Simulation summary

| Compound | Space group | Case | Functional | Remark | Result |
|---|---|---|---|---|---|
| β-SeO2 | Pmc21 | - | r²SCAN | signs depend on the cell's orientation | second-order non-linear optical coefficient d33 -7.86 pm/V; second-order non-linear optical coefficient d31 -5.92 pm/V; second-order non-linear optical coefficient d32 -0.90 pm/V |
| Hf5Ge4 | Pnma | temp. 300 K | r²SCAN | metallic, and in good metals electrons carry most of the heat; the lattice part leaves out scattering by electrons, so may be too high | lattice thermal conductivity 3.5 W/m·K; isotope-pure lattice thermal conductivity (LTC) 3.5 W/m·K; lattice thermal conductivity κL for 100 nm grains 2.2 W/m·K; lattice component of thermal diffusivity 1.6 mm²/s; volumetric heat capacity at constant volume 2.12 MJ/(m³ K); specific-heat-weighted anharmonic phonon linewidth in percent of frequency 0.79 |
| Ba2P2O7 (dibarium diphosphate) | Pnma | - | r²SCAN | - | centre of the most intense infrared absorption band 1084 1/cm; integrated molar absorption coefficient of the strongest IR band 1403 km/mol; total infrared intensity 6786 km/mol; max. polar LO freq. 1173 1/cm |
| Mo2MnMgN4 | P2/c | temp. 600 K | r²SCAN | - | median MFP of heat-carrying phonons 12 nm; median speed of heat-carrying phonons 3.9 km s⁻¹; median phonon lifetime (heat-carrying modes) 3.0 ps |
| W2AgYO8 | C2/m | temp. 300 K | r²SCAN | - | median MFP of heat-carrying phonons 3.6 nm; median speed of heat-carrying phonons 1.7 km s⁻¹; median phonon lifetime (heat-carrying modes) 2.6 ps |
| BeZnSe2 | Pmn2_1 | - | r²SCAN | signs depend on the cell's orientation | piezoelectric charge coefficient d15 2.7 pC/N; piezoelectric charge coefficient d24 -1.2 pC/N; piezoelectric charge coefficient d31 0.9 pC/N; piezoelectric charge coefficient d32 -1.0 pC/N; piezoelectric charge coefficient d33 0.0 pC/N |
| PtCdF6 | R-3 | temp. 300 K | r²SCAN | - | lattice thermal conductivity 2.9 W/m·K; isotope-pure lattice thermal conductivity (LTC) 2.9 W/m·K; lattice thermal conductivity κL for 100 nm grains 2.3 W/m·K; lattice component of thermal diffusivity 1.2 mm²/s; volumetric heat capacity at constant volume 2.49 MJ/(m³ K); specific-heat-weighted anharmonic phonon linewidth in percent of frequency 4.8 |
| LiLa2SbO6 | P21/c | electrons | r²SCAN+SOC | - | thermoelectric power (TEP) at 600 K with doping of 1e+18 per cubic centimetre -603 μV/K; thermoelectric power (TEP) at 600 K with doping of 1e+19 per cubic centimetre -405 μV/K; thermoelectric power (TEP) at 600 K with doping of 1e+20 per cubic centimetre -215 μV/K; thermoelectric power (TEP) at 600 K with doping of 1e+21 per cubic centimetre -63 μV/K |
| Pd2La2O7 | Fd-3m | - | r²SCAN | - | root-mean-square displacement of La along one axis at 298 K 0.078 Å; root-mean-square displacement of Pd along one axis at 298 K 0.053 Å; root-mean-square displacement of O along one axis at 298 K 0.077 Å |
| boron subarsenide (B6As) | - | electrons | HSE06+SOC | - | maximum power factor divided by relaxation time at room temperature 11 ×10¹⁰ W/(m K² s); maximum power factor divided by relaxation time at 600 K 32 ×10¹⁰ W/(m K² s); maximum power factor divided by relaxation time at 900 K 62 ×10¹⁰ W/(m K² s) |
| AgRhSnS4 | Imma | - | HSE06 | - | optical permittivity ε_opt 8.54; index of refraction 2.92; optical birefringence 0.123; sub-gap reflectivity R 0.240; electronic polarizability 24.3 Å³ per formula unit |
| Ruddlesden-Popper Zr3Ba4S10 | I4/mmm | - | HSE06+SOC | - | undoped Seebeck coefficient at 600 K -759 μV/K; undoped Seebeck coefficient at 900 K -506 μV/K |
| NH4Be2(BO3)F2 (ABBF) | R3 | - | r²SCAN+rVV10 | - | hull distance 0.0 meV/atom; cohesive energy of the solid 5.05 eV atom⁻¹; calculated density 2.06 g/cm3 |
| Ti3La2BaO10 | Cmcm | holes | r²SCAN+SOC | - | maximum power factor divided by relaxation time at room temperature 15 ×10¹⁰ W/(m K² s); maximum power factor divided by relaxation time at 600 K 23 ×10¹⁰ W/(m K² s); maximum power factor divided by relaxation time at 900 K 27 ×10¹⁰ W/(m K² s) |
| Sn2Li5 | R-3m | - | r²SCAN | - | phonon cut-off frequency ν_max 379 1/cm; centroid of the phonon DOS 229 1/cm; Debye temperature from the mean phonon frequency 439 K; largest gap in the vibrational density of states (VDOS) 35 1/cm; zero-point energy (ZPE) 42.5 meV/atom; specific heat at constant volume at 298 K 0.570 J g⁻¹ K⁻¹ |
| InBF4 (indium(I) tetrafluoroborate) | Pnma | holes | HSE06+SOC | The holes are so heavy that they may hop rather than move in bands, which the calculation assumes | thermoelectric power (TEP) at 600 K with doping of 1e+18 per cubic centimetre 869 μV/K; thermoelectric power (TEP) at 600 K with doping of 1e+19 per cubic centimetre 671 μV/K; thermoelectric power (TEP) at 600 K with doping of 1e+20 per cubic centimetre 472 μV/K; thermoelectric power (TEP) at 600 K with doping of 1e+21 per cubic centimetre 273 μV/K |